Crystal, Space group, System, Functional, Remark, Result
added nitrogen atom in amorphous Mo2C, -, mean over cells, r2SCAN on a learned potential's geometries, "a learned potential made the glass; too high, as those sites weren't relaxed in DFT", median energy of its other sites above the most stable 2.81 eV
electron-impact ion-pair formation from gas-phase SiH(NiPr2) yielding SiH⁻ and rearranged NiPr2⁺, -, -, CCSD(T)//ωB97X-D3(BJ), not checked against measurements, thermochemical threshold energy at 0 K 7.49 eV
α-Al2O3, R-3c, "nearest-neighbor C_Al–Cl_O pair, charge +1, C1 symmetry, local vibrational mode: the 3rd highest of 3", RPBE at r2SCAN's lattice, "its lab check passed, but had no case like this; may lie within the host's longitudinal optical band", harmonic wavenumber 886 cm-1
"F-covered Ru(10-10) at a coverage of 17.4 F atoms/nm², starting from the clean surface", -, 0.92 nm² cell, r2SCAN+rVV10, "a rebuilt layer, which a real surface needn't reach; its electronic state is in doubt; r2SCAN+rVV10's magnetism here may be an artefact; this method missed its lab check on level shifts", work function 7.41 eV; change in work function from the unmodified surface 2.55 eV
2H-phase MoSe2 (P63/mmc) with 4.17% Ti-for-Mo substitution (dopant concentration 6.7×10²⁰ cm⁻³), -, "bulk layered crystal, periodic array of neutral dopants, at the undoped r2SCAN+rVV10 lattice, no spin-orbit coupling", r2SCAN on r2SCAN+rVV10 geometries, not checked against measurements, shift of the valence band edge on doping (aligned at the host's cores) 0.126 eV; spectral weight kept by the valence band edge 87 %; share of the valence band edge on Ti 4.5 %; shift of the conduction band edge on doping (aligned at the host's cores) 0.052 eV; spectral weight kept by the conduction band edge 96 %; share of the conduction band edge on Ti 0.4 %
4H-SiC, -, "nearest-neighbor As_Si–Cl_C pair, on the hexagonal site of C and the hexagonal site of Si, net spin 0 μB at charge +2 and 1 μB at charge +1, in a metastable form at charge +2", HSE06, depends on the cell's size; such values missed their lab check, "relaxation energy (charge +2, from the geometry of charge +1) 0.64 eV; Huang Rhys factor (charge +2, from the geometry of charge +1) 11; effective phonon energy (charge +2, along the +2/+1 configuration coordinate) 51 meV; relaxation energy (charge +1, from the geometry of charge +2) 0.29 eV; Huang Rhys factor (charge +1, from the geometry of charge +2) 5.5; effective phonon energy (charge +1, along the +2/+1 configuration coordinate) 43 meV"
a-Ga-Zn-O (cation ratio Ga:Zn = 1:5), -, "O atom (neighbours Ga at 1.85 Å (which has 4 O), Zn at 1.98 Å (4 O), Zn at 1.98 Å (4 O), Zn at 2.33 Å (5 O)), defect-free, quenched sample 7, 1 eV broadening, energy scale calibrated to ZnO's measured peak", LAK with a full core hole on r2SCAN geometries, not checked against measurements; a learned potential made the glass, peak cross-section of the O K-edge absorption (1st of 2 peaks) 1.09 Mb; peak cross-section of the O K-edge absorption (2nd of 2 peaks) 0.38 Mb
reaction Co(acac)2* → Co(acac)* + acac* on Si-terminated CoSi2(111) precovered with 4.7 I per nm², -, "1.49 nm² cell, acac: acetylacetonate", harmonic transition-state theory on optB88-vdW//rev-vdW-DF2, "the same calculation in rev-vdW-DF2 missed its lab check on clean surfaces' barriers; getting through the layer probably has a higher barrier; may be too fast, as any rise to the separated fragments isn't counted", "log10 of the forward rate constant in s⁻¹ (200 °C) 11.0; log10 of the forward rate constant in s⁻¹ (300 °C) 11.2; log10 of the forward rate constant in s⁻¹ (400 °C) 11.4; log10 of the reaction probability per collision from the gas (300 °C, if the layer doesn't block it) 0.0"